Within r²SCAN, FeThAsN (space group P4/nmm) is found to have a magnetic moment of 0.00 Bohr magnetons per atom.

Within r²SCAN, In<sub>2</sub>Cu<sub>2</sub>O<sub>5</sub> (space group Pna2<sub>1</sub>) is found to have a magnetic moment of 0.00 Bohr magnetons per atom.

PaEuSr<sub>2</sub>O<sub>6</sub> (space group C2/m) was studied in r²SCAN, where its magnetic moment equals 0.60 Bohr magnetons per atom.

Within r2SCAN+rVV10, C<sub>18</sub>H<sub>12</sub>CoN<sub>2</sub>S<sub>2</sub> (space group P2<sub>1</sub>/c) is found to have a magnetic moment of 0.00 Bohr magnetons per atom.

PaCe<sub>2</sub>Ca<sub>3</sub>N<sub>6</sub> (space group C2/m) was studied in r²SCAN, where its magnetic moment equals 0.08 Bohr magnetons per atom.

Within r²SCAN, Pd<sub>3</sub>Rh<sub>3</sub>Sc<sub>2</sub> (space group Pmmm) is found to have a magnetic moment of 0.00 Bohr magnetons per atom.

VCs<sub>2</sub>Te<sub>2</sub>Se (space group C2/m) was studied in r2SCAN+rVV10, where its magnetic moment equals 0.00 Bohr magnetons per atom.

RhPdCoS<sub>4</sub> (space group Imma) was studied in r²SCAN, where its magnetic moment equals 0.00 Bohr magnetons per atom.